Simulation summary

Calculations on CaB$_5$O$_7$F$_3$ (space group Cmc2$_1$) with r²SCAN yield a k²_max (thickness-shear mode) of 3.1 %, a highest e$_{31}$,f under substrate clamping of 0.19 C/m² and a max. energy harvesting FoM of 0.67 GPa.

Calculations on Al$_2$Te$_2$Se (space group Imm2) with r²SCAN+rVV10 and r²SCAN yield a k²_max (thickness-shear mode) of 3.3 %, a highest e$_{31}$,f under substrate clamping of 0.17 C/m² and a max. energy harvesting FoM of 0.37 GPa.

With r²SCAN, we obtain for GaSrPO (space group P6$_3$mc) a k²_max (thickness-shear mode) of 5.0 %, a highest e$_{31}$,f under substrate clamping of 0.47 C/m² and a max. energy harvesting FoM of 2.2 GPa.

Calculations on K2Te2 (space group P-62m) with r²SCAN+rVV10 and r²SCAN yield a k²_max (thickness-shear mode) of 0.1 %, a highest e$_{31}$,f under substrate clamping of 0.02 C/m² and a max. energy harvesting FoM of 0.01 GPa.

With r²SCAN, we obtain for chalcopyrite SnBeP$_2$ a k²_max (thickness-shear mode) of 0.0 %, a highest e$_{31}$,f under substrate clamping of 0.06 C/m² and a max. energy harvesting FoM of 0 GPa.

Calculations on Zn$_2$VO$_7$P (space group Cm) with r²SCAN yield a k²_max (thickness-shear mode) of 33.7 %, a highest e$_{31}$,f under substrate clamping of 3.09 C/m² and a max. energy harvesting FoM of 36.0 GPa.

With r²SCAN, we obtain for cristobalite-type BAsO$_4$ a k²_max (thickness-shear mode) of 4.7 %, a highest e$_{31}$,f under substrate clamping of 0.59 C/m² and a max. energy harvesting FoM of 6.5 GPa.

With r²SCAN, we obtain for TiMg$_3$SrN$_4$ (space group Cm) a k²_max (thickness-shear mode) of 1.1 %, a highest e$_{31}$,f under substrate clamping of 0.41 C/m² and a max. energy harvesting FoM of 1.3 GPa.